ωB97X-D3(BJ) gives the gas-phase abstraction HfF4 + GeH3 → HfF3 + GeH3F a reaction entropy ΔSr (298 K, 1 bar) of 14.1 J/(mol K) and a ΣZPE(products) − ΣZPE(reactants) of 6.8 kJ/mol.
r²SCAN gives Pca2₁ ZrO2 with 6.25% La on cation sites and 3.12% F on anion sites (stress-free, one quasi-random Zr30La2O62F2 cell, uniform polarization reversal through the tetragonal structure) (remark: the same calculation in r2SCAN+rVV10 missed its lab check; real films switch at far lower fields) a theoretical intrinsic coercivity from the steepest slope of the polarization-reversal path, forward of 7.8 MV/cm and an intrinsic coercive field from max. dE/dP along the path, backward switching of 6.7 MV/cm.
r²SCAN gives layered hexagonal phase of AlN containing beryllium at 25% and germanium at 25% of the cation sites, constrained to stay flat (stress-free, one quasi-random Al24Be12Ge12N48 cell) (remark: not checked against measurements) an energy relative to the wurtzite phase of 381.7 meV per formula unit.
transition-state theory on r²SCAN+rVV10 gives one CO2 molecule in borosilicate glass with four B to 15 Si (modelled as Si30B8O72) (at one cell's bottleneck, in a ring of 7 Si, 3 B and 10 O atoms, centred 2.44 Å from the nearest atom of the undisturbed glass, closest contact C to O 2.69 Å) (remark: not checked against measurements; the glass is a bond-switching model; may hold only below about 10^4 Pa; uncertain by an order of magnitude or more; a real film may be far more permeable) a log10 P at 25 °C for that cell (dilute-gas permeability P in mol/(m·s·Pa)) of -18.0.